Calculated properties

Compound & Space group & Case & Functional & Remark & Result \\
\hline
D022 VNi3 & I4/mmm & - & RPBE + Boltzmann transport & the same calculation in r2SCAN missed its lab check & phonon-limited electrical resistivity along a at 295 K 15.8 uOhm cm; electrical resistivity due to phonon scattering at 295 K, current along c 15.5 uOhm cm; phonon-limited electrical resistivity at 295 K, averaged over directions 15.7 uOhm cm \\
Ti₂Cu & No. 139 & - & RPBE + Boltzmann transport with electron-phonon scattering & the same calculation in r2SCAN missed its lab check & phonon-limited electrical resistivity along a at 295 K 25.8 uOhm cm; electrical resistivity due to phonon scattering at 295 K, current along c 25.5 uOhm cm; phonon-limited electrical resistivity at 295 K from the direction-averaged conductivity 25.7 uOhm cm; EMFP at 295 K (ρλ product / phonon-limited resistivity) 6.57 nm \\
D022 Al3V & I4/mmm & D022 structure & PBEsol + Boltzmann transport & the same calculation in r2SCAN missed its lab check & phonon-limited electrical resistivity along a at 295 K 36.1 uOhm cm; electrical resistivity due to phonon scattering at 295 K, current along c 25.2 uOhm cm; phonon-limited electrical resistivity at 295 K, averaged over directions 31.6 uOhm cm \\
Heusler Cu₂TiAl & - & - & r2SCAN + Boltzmann transport & this method missed its lab check & electron-phonon resistivity ρe-ph at T = 295 K 15.5 uOhm cm; electron-phonon resistivity ρe-ph at T = 373 K 19.9 uOhm cm; electron-phonon resistivity ρe-ph at T = 673 K 36.6 uOhm cm \\
NiAs-type CuSn & - & - & r2SCAN + Boltzmann transport & this method missed its lab check & phonon-limited electrical resistivity along a at 295 K 5.36 uOhm cm; electrical resistivity due to phonon scattering at 295 K, current along c 7.13 uOhm cm; phonon-limited electrical resistivity at 295 K, averaged over directions 5.84 uOhm cm \\
LiCu₂Ge & No. 225 & - & RPBE + Boltzmann transport with electron-phonon scattering & the same calculation in r2SCAN missed its lab check & electron-phonon resistivity ρe-ph at T = 295 K 8.42 uOhm cm; EMFP at 295 K (ρλ product / phonon-limited resistivity) 11.7 nm \\
MgCuSn & No. 216 & - & PBEsol + Boltzmann transport with electron-phonon scattering & the same calculation in r2SCAN missed its lab check & electron-phonon resistivity ρe-ph at T = 295 K 5.44 uOhm cm; EMFP at 295 K (ρλ product / phonon-limited resistivity) 19.5 nm \\
Ga & Cmcm & - & r2SCAN + Boltzmann transport & the lattice has imaginary phonons at 295 K in one or more functionals & phonon-limited electrical resistivity along a at 295 K 12.0 uOhm cm; phonon-limited electrical resistivity along b at 295 K 10.1 uOhm cm; electrical resistivity due to phonon scattering at 295 K, current along c 7.83 uOhm cm; phonon-limited electrical resistivity at 295 K, averaged over directions 9.68 uOhm cm \\
B2 ScAl & - & - & PBEsol + Boltzmann transport with electron-phonon scattering & the same calculation in r2SCAN missed its lab check & electron-phonon resistivity ρe-ph at T = 295 K 15.4 uOhm cm; EMFP at 295 K (ρλ product / phonon-limited resistivity) 13.0 nm \\
L10 PtHg & - & - & RPBE + Boltzmann transport with electron-phonon scattering & the same calculation in r2SCAN missed its lab check & phonon-limited electrical resistivity along a at 295 K 7.70 uOhm cm; electrical resistivity due to phonon scattering at 295 K, current along c 3.62 uOhm cm; phonon-limited electrical resistivity at 295 K from the direction-averaged conductivity 5.60 uOhm cm; EMFP at 295 K (ρλ product / phonon-limited resistivity) 21.8 nm \\
Mg2Ni3P & R-3m & - & r2SCAN + Boltzmann transport & this method missed its lab check & phonon-limited electrical resistivity along a at 295 K 25.5 uOhm cm; electrical resistivity due to phonon scattering at 295 K, current along c 9.34 uOhm cm; phonon-limited electrical resistivity at 295 K, averaged over directions 16.2 uOhm cm \\
TaH₂ (tantalum dihydride) & No. 225 & - & r2SCAN + Boltzmann transport with electron-phonon scattering & this method missed its lab check & electron-phonon resistivity ρe-ph at T = 295 K 21.1 uOhm cm; EMFP at 295 K (ρλ product / phonon-limited resistivity) 3.48 nm \\
NiZnSb & F-43m & - & RPBE + Boltzmann transport & the same calculation in r2SCAN missed its lab check & electron-phonon resistivity ρe-ph at T = 295 K 10.2 uOhm cm; electron-phonon resistivity ρe-ph at T = 373 K 13.1 uOhm cm; electron-phonon resistivity ρe-ph at T = 673 K 23.8 uOhm cm \\
hexagonal tungsten monocarbide & - & - & r2SCAN + SOC + Boltzmann transport & the same calculation in r2SCAN missed its lab check & phonon-limited electrical resistivity along a at 295 K 15.7 uOhm cm; electrical resistivity due to phonon scattering at 295 K, current along c 14.2 uOhm cm; phonon-limited electrical resistivity at 295 K, averaged over directions 15.2 uOhm cm \\
B2 IrGa & - & - & PBEsol + Boltzmann transport with electron-phonon scattering & the same calculation in r2SCAN missed its lab check & electron-phonon resistivity ρe-ph at T = 295 K 9.98 uOhm cm; EMFP at 295 K (ρλ product / phonon-limited resistivity) 17.5 nm \\
bcc elemental tantalum & - & - & PBEsol + Boltzmann transport & the mean free path is too short for Boltzmann transport to be reliable & electron-phonon resistivity ρe-ph at T = 295 K 12.1 uOhm cm; electron-phonon resistivity ρe-ph at T = 373 K 15.5 uOhm cm; electron-phonon resistivity ρe-ph at T = 673 K 28.3 uOhm cm \\